Computed values

When GdPd2Pt2 (Cmmm) is calculated with DFT (r2SCAN), the N2 mass uptake (step 1) is 0.5 %.